## ThGa (Cmcm)
r²SCAN+SOC results
average DOS within approximately ±0.2 eV of the Fermi level: 0.856 states/eV per atom
mean Fermi speed: 3.768 10⁵ m/s

## NiPtFe₂ (Cmmm, no. 65)
DFT-PBE results
average DOS within approximately ±0.2 eV of the Fermi level: 0.640 states/eV per atom
mean Fermi speed: 4.224 10⁵ m/s
spin polarisation in the vicinity of the Fermi level: -47.21 %
largest atomic spin magnetic moment: 2.754 Bohr magnetons

## SnSeTe, isolated sheet, in-plane strain: +1.2%, biaxial
PW91 results
average DOS within approximately ±0.2 eV of the Fermi level: 0.354 states/eV per atom
E_strained − E_unstrained: 2.652 meV per atom
mean normal membrane stress (tension positive): 0.663 N/m

## In2PBi (R3m)
PBE+D3(BJ) results
average DOS within approximately ±0.2 eV of the Fermi level: 0.153 states/eV per atom
mean Fermi speed: 3.805 10⁵ m/s